formula & symmetry & system & method & remark & result \\
\hline
CCuV$_{2}$ & R3m, no. 160 & - & PET-OMAD-S (machine-learned potential) & - & bulk modulus B$_{0}$ 177 GPa \\
Ba$_{3}$HfO$_{9}$Sn$_{2}$ & P$\bar{3}$m1, no. 164 & - & HISS+SOC & - & computed band gap 5.38 eV \\
AlGa$_{4}$N$_{3}$O$_{3}$ & Pmm2, no. 25 & - & HSE & - & volume 12.1 Å³/atom \\
ClH$_{2}$HgN & Pmma, no. 51 & ε = +1% along [010], all other strain components zero & SCAN+rVV10 & - & computed band gap 2.76 eV \\
AuHf$_{4}$Rh & P4/mmm, no. 123 & - & GGA-PBEsol & - & lowest ω$_{opt}$(Γ) (< 0 if imaginary) 59.64 cm-1; phonon resistivity ρ$_{ph}$ perpendicular to c at T = 300 K 21.34 μΩ cm; ρ$_{c}$ (phonon-limited, 300 K) 46.18 μΩ cm; EPC constant λ 0.339; 300 K electron mean free path 6.909 nm \\
InAl2N3 & P-3m1 & +3% uniaxial strain along [1-100] & r²SCAN & - & average transverse strain -0.624 % \\
Cd$_{2}$S$_{4}$SeZn$_{3}$ & R3m, no. 160 & - & GGA-PBEsol & - & conduction-band effective mass 0.13 m₀ \\
NNbZr$_{2}$ & P6$_{3}$/mmc, no. 194 & - & r²SCAN+D3(BJ)-ATM & - & DOS near E$_{F}$ (about ±0.2 eV) 0.837 states/eV per atom \\
cubic Hf$_{3}$N$_{4}$ & I$\bar{4}$3d, no. 220 & uniaxially strained by -3% along [110] & HISS & - & lowest ω$_{opt}$(Γ) (< 0 if imaginary) 97.55 cm-1 \\
CaPbS$_{2}$ & R$\bar{3}$m, no. 166 & - & WC & without LO-TO splitting & maximum zone-center phonon frequency (no LO-TO splitting) 251 cm-1 \\
Cd$_{2}$InN$_{4}$P & Pmn2$_{1}$, no. 31 & - & r²SCAN+D4 & - & formation energy per atom -0.26 eV/atom \\
S$_{8}$TaV$_{2}$W & Pmm2, no. 25 & biaxially strained by +1.6% in the (010) plane & rVV10 & - & DOS near E$_{F}$ (about ±0.4 eV) 0.471 states/eV per atom; spin polarization P close to the Fermi level -13.24 %; maximum site-projected spin moment 1.103 Bohr magnetons; E$_{strain}$ 6.635 meV per atom; average of the two in-plane principal stresses (tension taken as positive) 3.463 GPa \\
AlAsIn$_{3}$Sb$_{3}$ & Cm, no. 8 & - & r²SCAN & - & ρ$_{calc}$ 5.292 g/cm^3; nearest-neighbor distance averaged over all atoms 2.629 Å; lattice parameter a 8.961 Å; lattice constant b 8.982 Å; c lattice constant 7.737 Å; lattice parameter β (conventional cell) 125.1 degrees \\
PdPtTi$_{6}$ & Pm$\bar{3}$, no. 200 & - & GGA-PBEsol & - & longitudinal sound velocity v$_{l}$ (polycrystalline) 5.452 km/s; transverse acoustic velocity v$_{T}$ in polycrystalline form 2.643 km/s; Θ$_{D}$ (elastic) 354.5 K \\
TiIrSi2 & Pmc21 & - & r²SCAN & - & EPC constant λ 0.508; 300 K electron mean free path 3.229 nm \\
AgBiO$_{3}$ & C2/m, no. 12 & - & PBEsol+D3(BJ) & doubtful: it includes the strain energy of another functional's geometry & formation energy per atom -0.64 eV/atom \\
La$_{2}$O$_{6}$SnSr & R3, no. 146 & - & HSEsol+SOC & - & computed minimum direct band gap 5.549 eV \\
Al$_{2}$ScSi & Cmcm, no. 63 & - & SCAN & - & DOS near E$_{F}$ (about ±0.2 eV) 0.464 states/eV per atom \\
Be2ZnCdTe4 & Pm & - & vdW-DF-cx & - & computed minimum direct band gap 1.695 eV \\
AgAu$_{3}$Sc$_{2}$ & P4mm, no. 99 & - & GGA-PBEsol & - & DOS near E$_{F}$ (about ±0.2 eV) 0.337 states/eV per atom; shear modulus (VRH average) 52.73 GPa; aggregate Young's modulus Y (VRH) 139.2 GPa; elastic constant C$_{11}$ 159.7 GPa; elastic constant C$_{12}$ 120.6 GPa; elastic constant C$_{13}$ 92.66 GPa \\
Li$_{3}$MgSc$_{8}$ & Cm, no. 8 & - & r²SCAN & - & formation energy per atom 0.09 eV/atom \\
Al$_{6}$Nb$_{2}$Ni$_{3}$Rh & I4mm, no. 107 & - & r²SCAN & - & DOS near E$_{F}$ (about ±0.4 eV) 0.455 states/eV per atom \\
SeSr & P6$_{3}$/mmc, no. 194 & - & GGA-PBEsol & - & lowest ω$_{opt}$(Γ) (< 0 if imaginary) 79.59 cm-1; Tr(κ$_{L}$)/3 at 300 K 6.226 W/m-K; phonon thermal conductivity κ$_{ph}$ in the plane normal to c at 300 K 6.272 W/m-K; c-axis lattice thermal conductivity at 300 K 6.136 W/m-K; average lattice thermal conductivity of the isotopically pure crystal at 300 K 6.436 W/m-K \\
Mo$_{2}$TaW$_{3}$ & P4/mmm, no. 123 & - & optB88-vdW & - & DOS near E$_{F}$ (about ±0.2 eV) 0.477 states/eV per atom \\